DFT results

With SCAN, we obtain for Sc2GeSe [R-3m] a mean density of states in a window of roughly ±0.2 eV centred on EF of 0.170 states/eV per atom and a ⟨vF⟩ of 5.583 10⁵ m/s.
With r2SCAN meta-GGA, we obtain for MoAl2Cu [P4/mmm, #123] a mean density of states in a window of roughly ±0.2 eV centred on EF of 0.501 states/eV per atom, a free-carrier plasma energy averaged over all directions of 6.366 eV, an in-plane Drude plasma frequency of 6.247 eV, an ωp ∥ c of 6.596 eV, a ⟨ρλ⟩ (orientational average) of 8.426 10⁻¹⁶ Ω m² and a basal-plane ρλ of 8.524 10⁻¹⁶ Ω m².
With LDA (VWN), we obtain for Hf2NbS3Te3 [P3m1, #156] a mean density of states in a window of roughly ±0.2 eV centred on EF of 0.533 states/eV per atom.
With HSE06 hybrid DFT, we obtain for ZnPb2Sn2Te5 [Imm2] a mean density of states in a window of roughly ±0.2 eV centred on EF of 0.046 states/eV per atom.
Calculations on In3SeS [P2/m, #10] with vdW-DF3-opt2 yield a mean density of states in a window of roughly ±0.2 eV centred on EF of 0.248 states/eV per atom.
Calculations on VNb2 [I4/mmm] with DFT-LDA yield a mean density of states in a window of roughly ±0.2 eV centred on EF of 1.498 states/eV per atom and a ⟨vF⟩ of 4.097 10⁵ m/s.
Experiment gives unstrained Fe0.5Ni0.5 (alloy, Fm-3m) an ordered moment of 2.54 μB (single crystal, for Fe, 300 K, disordered, neutron scattering). Calculations on L10 NiFe [P4/mmm, #123] (uniaxial strain ∥ [100]: +3%, transverse dimensions constant) with r²SCAN+SOC yield a mean density of states in a window of roughly ±0.2 eV centred on EF of 0.683 states/eV per atom, a maximum local spin moment of 2.968 μ_B and a largest orbital moment magnitude on any atom of 0.049 μ_B.
Calculations on Sc3AgGa5 [P-62m] with HISS+SOC yield a mean density of states in a window of roughly ±0.2 eV centred on EF of 0.343 states/eV per atom.
With HSE06+D3(BJ), we obtain for Hf2TiTe6 [P-3m1, #164] (+2% (0001) biaxial strain, out-of-plane dimension fixed) a mean density of states in a window of roughly ±0.2 eV centred on EF of 0.214 states/eV per atom and an average in-plane stress (σxx + σyy)/2 (tensile > 0) of 1.994 GPa.
Calculations on Zr2WC2 [R3m, #160] with r2SCAN meta-GGA yield a mean density of states in a window of roughly ±0.2 eV centred on EF of 0.306 states/eV per atom.
Calculations on Ga3SeP2 [Immm, #71] with HSE06 hybrid DFT yield a mean density of states in a window of roughly ±0.2 eV centred on EF of 0.148 states/eV per atom.
With GGA-PBEsol, we obtain for Ag4Al [Immm, #71] a mean density of states in a window of roughly ±0.2 eV centred on EF of 0.244 states/eV per atom, a Voigt–Reuss–Hill shear modulus of 32.67 GPa, a VRH Young's modulus of 89.69 GPa, a VRH Poisson's ratio of 0.373, an aggregate compressional wave velocity VP of 4.154 km s⁻¹ and a transverse elastic wave velocity in the polycrystal of 1.871 km s⁻¹.
With r2SCAN meta-GGA, we obtain for Ba2IrPdO6 [Fm-3m] (remark: not the ground state) a mean density of states in a window of roughly ±0.2 eV centred on EF of 0.084 states/eV per atom, a DOS spin polarization near EF of 39.19 % and a maximum local spin moment of 1.393 μ_B.
Calculations on ZrTiCuIn [P4mm, #99] with mBEEF yield a mean density of states in a window of roughly ±0.2 eV centred on EF of 0.768 states/eV per atom.
With HSE06 hybrid DFT, we obtain for Y2CuZnBi2O2 [P-4m2, #115] a mean density of states in a window of roughly ±0.2 eV centred on EF of 0.116 states/eV per atom.
Calculations on Mo2CuAl [I4/mmm, #139] with MS-B86bl yield a mean density of states in a window of roughly ±0.2 eV centred on EF of 0.515 states/eV per atom and a ⟨vF⟩ of 5.424 10⁵ m/s.
Calculations on MgRuPb2O6 [C2/m, #12] with GGA-PBEsol yield a mean density of states in a window of roughly ±0.2 eV centred on EF of 0.414 states/eV per atom, a DOS spin polarization near EF of 24.11 %, a Voigt–Reuss–Hill shear modulus of 53.01 GPa, a VRH Young's modulus of 140.8 GPa, a maximum local spin moment of 0.765 μ_B and a VRH Poisson's ratio of 0.328.
With r2SCAN meta-GGA, we obtain for TiW2C2 [Immm] a mean density of states in a window of roughly ±0.2 eV centred on EF of 0.403 states/eV per atom.
Calculations on B31 NiSi (ε_[010] = +0.75%, uniaxial) with rev-vdW-DF2 yield a mean density of states in a window of roughly ±0.2 eV centred on EF of 0.274 states/eV per atom, a strain energy of 0.199 meV/atom and a uniaxial stress σ (positive in tension) of 0.985 GPa.
With OFR2, we obtain for ordered TiMoGe0.5Si0.5 [P4mm, #99] (in the Ti2V2GeSi lattice) a mean density of states in a window of roughly ±0.2 eV centred on EF of 0.588 states/eV per atom.
With HSE06 hybrid DFT, we obtain for YPdZn4 [R3m, #160] a mean density of states in a window of roughly ±0.2 eV centred on EF of 0.467 states/eV per atom.
Calculations on WFeIrRh [I-4m2, #119] with DFT-LDA yield a mean density of states in a window of roughly ±0.2 eV centred on EF of 0.735 states/eV per atom, a ⟨vF⟩ of 4.152 10⁵ m/s, a DOS spin polarization near EF of -6.39 % and a maximum local spin moment of 2.314 μ_B.
With HSE06 hybrid DFT, we obtain for HfInSe [P4/nmm] a mean density of states in a window of roughly ±0.2 eV centred on EF of 0.286 states/eV per atom.
Calculations on LaPdGeC [P4/nmm, #129] with rev-vdW-DF2 yield a mean density of states in a window of roughly ±0.2 eV centred on EF of 0.407 states/eV per atom.
Calculations on CuSi2 [Fm-3m, #225] with GGA-PBEsol yield a mean density of states in a window of roughly ±0.2 eV centred on EF of 0.355 states/eV per atom, a ⟨vF⟩ of 11.07 10⁵ m/s, a second-order elastic constant C11 of 134.9 GPa, a second-order elastic constant C12 of 107.7 GPa and a second-order elastic constant C44 of -14.93 GPa.
With BEEF-vdW, we obtain for Li2AuGe [F-43m, #216] a mean density of states in a window of roughly ±0.2 eV centred on EF of 0.272 states/eV per atom, a ⟨vF⟩ of 9.340 10⁵ m/s, a free-carrier plasma energy averaged over all directions of 6.445 eV and a ⟨ρλ⟩ (orientational average) of 11.53 10⁻¹⁶ Ω m².
With GGA-PBEsol, we obtain for CaZnGa2Al [I-4m2, #119] a mean density of states in a window of roughly ±0.2 eV centred on EF of 0.207 states/eV per atom, a Voigt–Reuss–Hill shear modulus of 50.86 GPa, a VRH Young's modulus of 121.8 GPa, a second-order elastic constant C11 of 129.3 GPa, a second-order elastic constant C12 of 27.53 GPa and a second-order elastic constant C13 of 33.67 GPa.
Calculations on SrTiSb [I4/mmm, #139] with HSE06 hybrid DFT yield a mean density of states in a window of roughly ±0.2 eV centred on EF of 0.613 states/eV per atom.
With r2SCAN meta-GGA, we obtain for KRhF6 [R-3, #148] a mean density of states in a window of roughly ±0.2 eV centred on EF of 0.714 states/eV per atom, a DOS spin polarization near EF of -100 % and a maximum local spin moment of 1.107 μ_B.
Calculations on Sr2Ge3Al5 [P-4m2] with GAM (remark: doubtful: it relaxed to a cell whose proportions differ from the given one's by over 8%) yield a mean density of states in a window of roughly ±0.2 eV centred on EF of 0.347 states/eV per atom.
With WC, we obtain for MgYAlPb2 [P3m1] a mean density of states in a window of roughly ±0.2 eV centred on EF of 0.214 states/eV per atom.
With WC, we obtain for YTaSbO [P4/nmm, #129] a mean density of states in a window of roughly ±0.2 eV centred on EF of 0.555 states/eV per atom.